Calculated properties

one Sb atom on freestanding single-layer graphene hosting a DV(555-777) defect; rev-vdW-DF2 on r²SCAN+rVV10 geometries (remark: not checked against measurements; assumes that the spin changes freely); barrier to pass through the sheet from where it lands: 5.94 eV
single Mo atom on freestanding 1H-MoSe₂ monolayer with one Se vacancy in the top Se layer; r²SCAN+rVV10 (remark: not checked against measurements; the top is a crossing of two electronic states; from below, a trap on the path costs more to leave; assumes that the spin changes freely); barrier to pass through the sheet from where it lands (from above): 2.93 eV; barrier to pass through the sheet from where it lands (from below): 0.47 eV
one Hf atom on free-standing monolayer InSe with one Se vacancy in the upper face; RPBE on r²SCAN+rVV10 geometries (remark: not checked against measurements; may not be converged; the atom pulls one of the sheet's from its place; a trap on the path costs more to leave; the highest hop lies on one face, not in the crossing); barrier to pass through the sheet from where it lands (from above): 0.28 eV; barrier to pass through the sheet from where it lands (from below): 0.98 eV
one Al atom on free-standing monolayer 1H-MoSe2 with a vacancy of one Mo and three of its Se neighbours (cut from the upper face); r²SCAN+rVV10 (remark: not checked against measurements; leaving the opening costs more); barrier to pass through the sheet from where it lands (from above): 0.40 eV; barrier to pass through the sheet from where it lands (from below): 0.02 eV
single K atom on free-standing pristine h-BN monolayer; RPBE on r²SCAN+rVV10 geometries (remark: not checked against measurements); barrier to pass through the sheet from where it lands: 10.42 eV
single Al adatom on suspended monolayer 1H (trigonal prismatic) MoS₂ with one Mo site occupied by Nb; r²SCAN+rVV10 (remark: not checked against measurements); barrier to pass through the sheet from where it lands: 4.96 eV
one yttrium atom on free-standing monolayer 1H-WS₂ with a vacancy of one tungsten and three of its sulfur neighbours (cut from the upper face); r²SCAN+rVV10 (remark: not checked against measurements; leaving the opening costs more); barrier to pass through the sheet from where it lands (from above): 0.73 eV; barrier to pass through the sheet from where it lands (from below): 0.33 eV; barrier to pass through the sheet from its deepest site: 0.84 eV
individual Cs atom on a free-standing graphene membrane with one C vacancy, its 3 undercoordinated neighbours replaced by N; HSE06+rVV10 on r²SCAN+rVV10 geometries (remark: not checked against measurements; assumes that the spin changes freely); barrier to pass through the sheet from where it lands: 11.91 eV
single Cr atom on freestanding 1H-phase MoSe₂ monolayer with both Se atoms removed from each of two neighbouring columns; rev-vdW-DF2 on r²SCAN+rVV10 geometries (remark: not checked against measurements; assumes that the spin changes freely; leaving the opening costs more); barrier to pass through the sheet from where it lands: 0.13 eV; barrier to pass through the sheet from its deepest site: 0.32 eV
one Pd atom on free-standing graphene with a divacancy whose 4 rim atoms are replaced by O; HSE06+rVV10 on r²SCAN+rVV10 geometries (remark: not checked against measurements); barrier to pass through the sheet from where it lands: 2.52 eV
one Cr adatom on freestanding intact graphene with the in-plane lattice expanded by 4% biaxially; RPBE on r²SCAN+rVV10 geometries (remark: not checked against measurements; assumes that the spin changes freely); barrier to pass through the sheet from where it lands: 6.40 eV
one Fe atom on free-standing monolayer 1H-TaS2 with O in place of one S of the upper face; RPBE on rev-vdW-DF2 geometries (remark: not checked against measurements; the path crosses beside the opening; assumes that the spin changes freely); barrier to pass through the sheet from where it lands (from above): 2.40 eV; barrier to pass through the sheet from where it lands (from below): 2.62 eV; barrier to pass through the sheet from its deepest site: 2.55 eV
one Ni atom on free-standing pristine monolayer 1H-NbS2; r²SCAN+rVV10 on rev-vdW-DF2 geometries (remark: not checked against measurements; noisy, as this method makes the sheet falsely magnetic); barrier to pass through the sheet from where it lands: 2.78 eV
single Y atom on suspended monolayer h-BN with a six-atom nanopore (one ring missing); r²SCAN+rVV10 (remark: not checked against measurements; the atom falls into the opening, which then holds it; leaving the opening costs more); barrier to pass through the sheet from where it lands: 0.00 eV
one Hf atom on free-standing pristine monolayer 1T-TiS2; HSE06+rVV10 on r²SCAN+rVV10 geometries (remark: not checked against measurements; a trap on the path costs more to leave); barrier to pass through the sheet from where it lands: 0.95 eV
one Co atom on freestanding graphene containing a 55-77 Stone-Wales defect; RPBE on r²SCAN+rVV10 geometries (remark: not checked against measurements); barrier to pass through the sheet from where it lands: 2.56 eV
one Ru adatom on freestanding intact graphene with the in-plane lattice expanded by 4% biaxially; HSE06+rVV10 on r²SCAN+rVV10 geometries (remark: not checked against measurements; assumes that the spin changes freely); barrier to pass through the sheet from where it lands: 6.68 eV
single Hf atom on freestanding pristine hexagonal bilayer SiO₂; r²SCAN+rVV10 (remark: not checked against measurements; a trap on the path costs more to leave; assumes that the spin changes freely); barrier to pass through the sheet from where it lands: 2.28 eV
single K atom on freestanding pristine monolayer 1H-WS₂; r²SCAN+rVV10 (remark: not checked against measurements); barrier to pass through the sheet from where it lands: 11.66 eV
single Mg atom on freestanding pristine monolayer 1H-MoTe₂; HSE06+rVV10 on r²SCAN+rVV10 geometries (remark: not checked against measurements); barrier to pass through the sheet from where it lands: 1.74 eV
one Sb atom on suspended single-layer 1T-HfS₂ with a closest-spaced pair of V_S, one per face; rev-vdW-DF2 on r²SCAN+rVV10 geometries (remark: not checked against measurements; may not be converged; leaving the opening costs more); barrier to pass through the sheet from where it lands: 2.07 eV
Mn single atom on suspended monolayer h-BN with a single V_N defect; r²SCAN+rVV10 (remark: not checked against measurements; the top is a crossing of two electronic states; assumes that the spin changes freely); barrier to pass through the sheet from where it lands (from above): 2.90 eV; barrier to pass through the sheet from where it lands (from below): 2.90 eV
single Nb atom on freestanding 1H-phase MoS₂ monolayer with both S atoms removed from each of two neighbouring columns; HSE06+rVV10 on r²SCAN+rVV10 geometries (remark: not checked against measurements; a trap on the path costs more to leave; leaving the opening costs more); barrier to pass through the sheet from where it lands: 2.11 eV
Y adatom on free-standing DV-graphene with 4 rim C atoms exchanged for O; RPBE on r²SCAN+rVV10 geometries (remark: not checked against measurements; a trap on the path costs more to leave; leaving the opening costs more); barrier to pass through the sheet from where it lands: 1.21 eV